Computed values

| compound | space group | case | method | remark | isotropic ⁸⁹Y hyperfine coupling a [MHz] | axial ⁸⁹Y hyperfine coupling b (A∥ = a + 2b) [MHz] |
|---|---|---|---|---|---|---|
| cubic yttrium sesquioxide | Ia-3, No. 206 | oxygen divacancy, charge +1, spin 1/2, about C2 symmetry, nucleus: Y with 5 O at 2.18 to 2.30 Å, 3.62 Å from the atom with the most spin, mean of 2 alike | PBEsol on HSE06 geometries | hardly checked against measurements for such a metal; the orbital term is left out, and may be large; the isotropic part lacks core polarization | -22.7 | -4.23 |